Simulation summary

Formula & Space group & Functional & Bulk modulus [GPa] \\
\hline
YRhInGa4 & P4/mmm & DFT-r2SCAN & 94 \\
LiLaP4O12 & C2/c, no. 15 & DFT-r2SCAN & 55 \\
AgSe2 & Pnnm, no. 58 & DFT-r2SCAN & 57 \\
TiCuZn2 & P4/mmm, no. 123 & DFT-r2SCAN & 124 \\
V7Ir & I4/mmm & DFT-r2SCAN & 225 \\
Ca3In2Si4 & C2/m & DFT-r2SCAN & 52 \\
CeB4O6(OH)2Cl & Cc, no. 9 & r2SCAN+U & 82 \\
Na2Cu2TeO6 & C2/m, no. 12 & DFT-r2SCAN & 78 \\
AgCd2InS4 & Cm, no. 8 & r2SCAN+rVV10 & 59 \\
Sr2AlSn2 & Ibam, no. 72 & DFT-r2SCAN & 35 \\
Ag3Al5 & C2/m & DFT-r2SCAN & 98 \\
Ca3Ni4As4 & Immm, no. 71 & DFT-r2SCAN & 91 \\
La3Fe4Ga4 & I-43m, no. 217 & DFT-r2SCAN & 75 \\
Ni2CoMn3(PO4)6 & P1, no. 1 & r2SCAN+U & 151 \\
ZrNb2Ir & F-43m & DFT-r2SCAN & 198 \\
PrPdSb2 & P4/nmm, no. 129 & r2SCAN+rVV10 & 74 \\